| Compound | Symmetry | Case | Method | Remark | Result |
|---|---|---|---|---|---|
| monoclinic hafnium oxide | P2_1/c | silver on the hafnium site, spin state with total moment 1 μB for defect charge 0 and 0 μB for defect charge -1 | DD-r2SCAN | one charge is never the lowest (negative U); the host also self-traps holes; such values missed their lab check | E_em^vert (h⁺ capture, initial q = -1) 0.28 eV; E_abs for hole photoemission to the valence band from q = 0 (vertical) 3.09 eV |
| silicon | - | substitutional scandium impurity, total spin moment of 0 μB in the +1 charge state and 1 μB in the 0 charge state, with a metastable structure in the +1 charge state | HSE06 hybrid DFT | a lower electronic state was found; one charge would lose its carrier to a band; such energies were too low in their lab check | vertical emission energy for radiative electron capture at charge state +1 0.95 eV; E_abs for hole photoemission to the valence band from q = +1 (vertical) 0.18 eV |
| beta-Si3N4 | P63/m | Si on N's site, on the N site with 3 Si neighbours at a mean 1.74 Å, net spin 1 μB at charge 0 and 0 μB at charge -1, in a metastable form at charge 0 | HSE06 hybrid DFT | one charge is never the lowest (negative U); such energies were too low in their lab check | vertical emission energy for radiative electron capture at charge state 0 2.11 eV; optical ionization energy (vertical) for electron detrapping from charge -1 4.31 eV; E_em^vert (h⁺ capture, initial q = -1) 1.46 eV; E_abs for hole photoemission to the valence band from q = 0 (vertical) 3.66 eV |